Simulation summary

PBEsol run on Be7 N6 Si1 in Pmn21, no. 31 finished: ΔEf = -1.17 eV atom⁻¹
r²SCAN+rVV10 run on lead tin telluride PbSnTe2 in R-3m, no. 166 finished: ΔEf = -0.38 eV atom⁻¹
r²SCAN+rVV10 run on barium nickel antimonide BaNiSb3 in Pm-3m, no. 221 finished: ΔEf = -0.31 eV atom⁻¹
r²SCAN+rVV10 run on B1 Na1 O7 P2 in Pcca, no. 54 finished: ΔEf = -2.43 eV atom⁻¹
r2SCAN run on technetium cobalt germanide Tc6CoGe in Pmm2, no. 25 finished: ΔEf = -0.01 eV atom⁻¹
r²SCAN+rVV10 run on silver scandium indium sulfide Ag2ScInS4 in R-3m, no. 166 finished: ΔEf = -0.98 eV atom⁻¹
r2SCAN run on Mg-Au-Ga compound Mg3AuGa5 in P-62m, no. 189 finished: ΔEf = -0.24 eV atom⁻¹
r²SCAN+rVV10 run on barium palladium antimonide BaPdSb2 in Cmcm, no. 63 finished: ΔEf = -0.92 eV atom⁻¹
r²SCAN+rVV10 run on Br2 Ni1 Se6 in P-1, no. 2 finished: ΔEf = -0.15 eV atom⁻¹
r2SCAN run on yttrium titanium niobium oxide YTiNbO6 in P212121, no. 19 finished: ΔEf = -3.40 eV atom⁻¹
r2SCAN run on Ge1 Se1 Te3 Zr1 in P21/m, no. 11 finished: ΔEf = -0.69 eV atom⁻¹
PBEsol run on Li9Nb3Cd2 in P4/mmm finished: ΔEf = 0.03 eV atom⁻¹